DFT results

[r²SCAN+U] Ba2Cu2CoAmO7 (Pmmm): nearest neighbours (Co–O) = 1.83 Å, nearest neighbours (Cu–O) = 1.93 Å, nearest neighbours (Am–O) = 2.40 Å, nearest neighbours (Ba–O) = 2.76 Å
[r²SCAN+U] K₃LiCr₂Cl₉ (P-3m1): nearest neighbours (Cr–Cl) = 2.37 Å, nearest neighbours (Li–Cl) = 2.53 Å, nearest neighbours (K–Cl) = 3.41 Å
[r2SCAN] CoIrGa₂ (P4/mmm): nearest neighbours (Co–Ga) = 2.57 Å, nearest neighbours (Ir–Ga) = 2.57 Å
[r²SCAN+rVV10] Ba₈PdPt₃ (R-3m): nearest neighbours (Ba–Pt) = 3.11 Å, nearest neighbours (Ba–Pd) = 3.15 Å
[r²SCAN+rVV10] linarite (PbCu(SO₄)(OH)₂): nearest neighbours (H–O) = 0.97 Å, nearest neighbours (S–O) = 1.47 Å, nearest neighbours (Cu–O) = 1.92 Å, nearest neighbours (Pb–O) = 2.36 Å
[r2SCAN] Ba₂Pd₅Ga₃ (Ibam): nearest neighbours (Pd–Ga) = 2.53 Å, nearest neighbours (Ba–Pd) = 3.27 Å
[r2SCAN] Ti6Sn5 (Immm): nearest neighbours (Ti–Ti) = 2.68 Å, nearest neighbours (Ti–Sn) = 2.78 Å, nearest neighbours (Sn–Sn) = 2.80 Å
[r²SCAN+rVV10] CsBeUS₄ (P2₁/m): nearest neighbours (Be–S) = 2.08 Å, nearest neighbours (U–S) = 2.57 Å, nearest neighbours (Cs–S) = 3.37 Å
[r²SCAN+rVV10] Ca₂YAgTe₄ (P2/m): nearest neighbours (Ag–Te) = 3.06 Å, nearest neighbours (Y–Te) = 3.07 Å, nearest neighbours (Ca–Te) = 3.13 Å
[r²SCAN+U+rVV10] MnFeCl₆ (C2/m): nearest neighbours (Fe–Cl) = 2.31 Å, nearest neighbours (Mn–Cl) = 2.31 Å
[r²SCAN+rVV10] CsAgTe₃ (C2/c): nearest neighbours (Ag–Te) = 2.69 Å, nearest neighbours (Te–Te) = 2.82 Å, nearest neighbours (Cs–Ag) = 3.65 Å
[r2SCAN] La₂Ni₂In (P4/mbm): nearest neighbours (Ni–Ni) = 2.51 Å, nearest neighbours (La–Ni) = 2.95 Å, nearest neighbours (Ni–In) = 3.05 Å
[r2SCAN] CdIrAsO6 (P-31c): nearest neighbours (As–O) = 1.85 Å, nearest neighbours (Ir–O) = 1.96 Å, nearest neighbours (Cd–O) = 2.31 Å
[r2SCAN] Sr2AgIn5 (Cmcm): nearest neighbours (Ag–In) = 2.72 Å, nearest neighbours (In–In) = 2.93 Å, nearest neighbours (Sr–In) = 3.43 Å
[r2SCAN] NiCu (Pmma): nearest neighbours (Ni–Ni) = 2.46 Å, nearest neighbours (Ni–Cu) = 2.47 Å
[r2SCAN] MgNi4Ag (F-43m): nearest neighbours (Ni–Ni) = 2.38 Å, nearest neighbours (Mg–Ni) = 2.79 Å, nearest neighbours (Ni–Ag) = 2.79 Å
[r2SCAN] Ag₆Cu₃F₁₄ (P3): nearest neighbours (Cu–F) = 1.87 Å, nearest neighbours (Ag–F) = 2.34 Å
[r2SCAN] CuAu₆Ga₂ (C2/m): nearest neighbours (Au–Ga) = 2.60 Å, nearest neighbours (Cu–Au) = 2.72 Å
[r2SCAN] La8RuAu2C (P-1): nearest neighbours (La–C) = 2.63 Å, nearest neighbours (La–Ru) = 2.76 Å, nearest neighbours (La–Au) = 3.15 Å
[r2SCAN] LaYPd2 (Amm2): nearest neighbours (La–Pd) = 2.95 Å, nearest neighbours (Pd–Pd) = 2.97 Å, nearest neighbours (Y–Pd) = 3.03 Å
[r²SCAN+rVV10] Th4PSe2S (P2/m): nearest neighbours (Th–P) = 2.85 Å, nearest neighbours (Th–S) = 2.85 Å, nearest neighbours (Th–Se) = 3.00 Å
[r²SCAN+rVV10] NpTe2 (P4/nmm): nearest neighbours (Te–Te) = 3.16 Å, nearest neighbours (Np–Te) = 3.25 Å
[r2SCAN] Eu₂(C₂O₄)(HPO₃)₂·4H₂O (P-1): nearest neighbours (H–O) = 0.97 Å, nearest neighbours (C–O) = 1.25 Å, nearest neighbours (H–P) = 1.40 Å, nearest neighbours (P–O) = 1.52 Å, nearest neighbours (Eu–O) = 2.34 Å
[r2SCAN] Zr₄Fe₄Ge₇ (I4/mmm): nearest neighbours (Fe–Ge) = 2.48 Å, nearest neighbours (Ge–Ge) = 2.51 Å, nearest neighbours (Zr–Ge) = 2.74 Å